Ga2AlP3 (space group P3m1, No. 156), +2% biaxial strain in the (0001) plane by GFN1-xTB (tight binding) (remark: without LO-TO splitting) -> highest phonon wavenumber at q = 0 (without LO–TO splitting) 377 cm^-1